Simulation summary

According to r²SCAN, Ag1 Rh1 Sr2 [P2_1/m, No. 11] (remark: metallic, and in good metals electrons carry most of the heat) has a K/μ of 2.06, a longitudinal elastic wave velocity (v_l) of 3.32 km s⁻¹, a transverse sound velocity of 1.80 km s⁻¹, a Debye velocity of 2.01 km s⁻¹, a Debye temperature θ_D of 197 K and a κ_L,min of 0.42 W/(m K).